Computed values

## polar orthorhombic ZrO2 (space group 29) with cation-site Ba at 3.12% and compensating O vacancies on 1.56% of the O sublattice, (001)-oriented film at +3% biaxial strain, single Zr31BaO63 special quasirandom structure
r2SCAN+rVV10 results
effective coordination number of Ba: 7.0
average first-shell bond length of Ba: 2.630 angstrom
effective coordination number of Zr: 6.2
average first-shell bond length of Zr: 2.150 angstrom
effective coordination number of O: 3.1
average first-shell bond length of O: 2.152 angstrom